freestanding (011)-oriented monoclinic HfO2 (P21/c) thin film with a thickness of 8 cation layers, clean film held at -1.5% biaxial lattice strain; r2SCAN+rVV10 (remark: not checked against measurements); surface energy (mean of both faces, relative to the equally strained crystal): 2.0 J/m²; energy relative to the bulk monoclinic (P21/c) phase without strain: 588.2 meV per cation; energy of the equally strained crystal that it was cut from relative to the bulk monoclinic (P21/c) phase without strain: 17.0 meV per cation; magnitude of the difference between its faces' vacuum levels: 0.00 eV